First-principles data

Compound	Symmetry	System	Method	Remark	Result
AgCu3Al3	R3m	-	HSE06	-	DOS within ~0.2 eV of EF 0.222 states/eV per atom
FeCoNi3(110) surface	I4mm	3.5 Å thick layer	HSE06	doubtful: the cells may be in different spin or electronic states, so their differences needn't come from the stated change	DOS within ~0.2 eV of EF 0.132 states/eV per atom; spin polarization around the Fermi energy 65.67 %; largest atomic spin magnetic moment 3.391 μ_B